First-principles data

LAK on r2SCAN geometries run on a-In–Ga–Zn–O with cation ratio In:Ga:Zn = 3:1:1, In atom (neighbours O at 2.10, 2.12, 2.28 and 2.30 Å; nearest metal Ga at 3.22 Å; 2.1 Å from the defect) with the most spin in its sphere at an O vacancy (charge +1; the missing O was bonded to 4 In; nearest metals In at 2.1 Å, In at 2.2 Å, In at 2.6 Å, In at 2.6 Å and In at 3.7 Å) (remark: not checked against measurements; a learned potential made the glass; the structure isn't a minimum in HSE06; it may ionize in a larger cell; the isotropic part lacks core polarization; this form is never the stable one in HSE06) finished: isotropic hyperfine interaction with the indium-115 nucleus = 2439 MHz, ¹¹⁵In hyperfine interaction along the principal axis of weakest coupling = 2378 MHz, ¹¹⁵In hyperfine interaction along the principal axis of second-strongest coupling = 2384 MHz, principal ¹¹⁵In hyperfine coupling constant of greatest magnitude = 2554 MHz
r2SCAN+rVV10 run on nitrogen interstitial embedded in the layer of an unsupported 1T-SnSe₂ monolayer (remark: the same atoms are lower as another defect; not checked against measurements) finished: binding energy of the free neutral atom to the sheet (positive if bound) = 2.51 eV
HISS run on Cl on O's site in amorphous InGaZnO4, at an O site originally bonded to Zn at 1.97 Å, In at 2.06 Å, In at 2.20 Å, In at 2.21 Å, Fermi level at the conduction band minimum, against ½Cl2 and ½O2 (remark: a learned potential made the glass; not checked against measurements; one site in one model) finished: formation energy in charge state +1 = 2.53 eV, formation energy in charge state -1 = 2.57 eV
r2SCAN+rVV10 run on α-cristobalite SiO₂(101) (4.9 single silanols per nm²) with adsorbed ZrI₄, molecular adsorption, coverage 0.61 nm⁻² (remark: this method missed its lab check) finished: adsorbate binding energy Eb (more negative = stronger binding) = -1.04 eV